Simulation summary

Formula	Symmetry	System	Theory	Remark	Result
GeRhTe3	R-3, rhombohedral	freestanding sheet, 1 monolayer	HSE06+D3	-	calculated smallest direct gap 1.573 eV
Np2Se5	P42/nmc	(001) surface, 15.5 Å film	GGA-PBEsol	-	work function 4.39 eV
Hf2Ti4In3	C2/m, monoclinic	neutral Hf_Ti (next to 1 Hf, 6 In and 5 Ti), 27-atom supercell, elemental reference states	r²SCAN	-	defect formation energy -0.02 eV
MgLaAu4Zn2	R-3m, rhombohedral	Mn_Mg, on 1 of 4 sublattice sites	r²SCAN	-	lattice constant a 4.469 Å; lattice constant c 27.01 Å; mean distance from the doped site to its 8 nearest neighbours 2.739 Å; change in volume per atom -0.292 %
TiNbZn6	P4/mmm, tetragonal	-	HSE06	-	density of states within about 0.4 eV of the Fermi level 0.437 states/eV per atom
Pt4NiAg	P4/mmm	(110) surface, 7.8 Å film	EAM (force field)	-	surface energy 2.13 J/m2
ordered Mg0.5Zn0.5Se	Pmc21, orthorhombic	-	WC	-	hole mass (harmonic mean over directions) 0.354 m_e
Co2AsO4Cl	P21/m, monoclinic	Si_As, on 1 of 4 sublattice sites	HISS	doubtful	calculated widest gap near the Fermi level 1.862 eV
TaWO4	-	slab model of the (100) surface, ~8 Å thick ({001} of the parent tetragonal lattice), outermost Ta replaced by Ru	HSE06	-	largest spin moment on one atom 0.625 μB
Co2NiAg	I4/mmm, tetragonal	-	GGA-PBEsol	-	elastic constant C12 195.3 GPa; elastic constant C13 147.5 GPa; elastic constant C33 261.3 GPa; elastic constant C44 95.38 GPa; largest spin moment on one atom 1.746 μB; Poisson's ratio (Hill average) 0.338
Ba2CuNi3P8	P-4m2, tetragonal	-	LDA	doubtful: it includes the strain energy of another functional's geometry	energy of mixing from BaNi2P4 and BaCu2P4 in the I4/mmm structure -3.994 meV/atom
MnNi5	Cmmm, orthorhombic	(010) face, 20.9 Å slab	SevenNet-l3i5 (machine-learned potential)	-	surface energy 2.01 J/m2
rhombohedral CaC6	-	(10-10) face, 3.7 Å slab	r2SCAN+D3(BJ)	-	work function 4.58 eV
SrNi2Ga9	P6/mmm, hexagonal	-	MS-B86bl	-	density of states within about 0.4 eV of the Fermi level 0.335 states/eV per atom
RhMn3Te8	R-3m, rhombohedral	freestanding sheet, 1 monolayer	GGA-PBEsol	-	work function 4.89 eV
Sr2ZnO3	Immm, orthorhombic	neutral v_O (next to 2 Zn), supercell size: 30 atoms	GW (G₀W₀@HSE06)	doubtful	calculated widest gap near the Fermi level 1.158 eV; calculated gap between filled and empty levels 1.158 eV